{"compound": "YLuSi2", "space_group": "Pm", "method": "r²SCAN+SOC", "mean density of states in a window of roughly ±0.4 eV centred on E_F [states/eV per atom]": 0.460, "energy relative to the composition-weighted average of YSi and LuSi in their Cmcm forms [meV/atom]": 11.27}
{"compound": "tetragonal WPd12In3", "space_group": "P4/mmm", "system": "neutral V_Pd (site 3 of 5), 32-atom supercell", "method": "DFT-HSE06", "mean density of states in a window of roughly ±0.4 eV centred on E_F [states/eV per atom]": 0.285}
{"compound": "orthorhombic TaPt2Pd", "space_group": "Pmmn", "method": "OFR2", "mean density of states in a window of roughly ±0.4 eV centred on E_F [states/eV per atom]": 0.468}
{"compound": "rhombohedral SrNi4O8", "space_group": "R-3m", "method": "DFT-PBEsol", "remark": "doubtful: the cell's symmetry or starting geometry may have kept it from a lower structure", "mean density of states in a window of roughly ±0.4 eV centred on E_F [states/eV per atom]": 0.647, "maximum local spin moment [Bohr magnetons]": 0.993}